Br$_2$S$_2$Ta (No. 70) was studied in r²SCAN, where its ΔH$_f$ equals -0.9 eV atom⁻¹.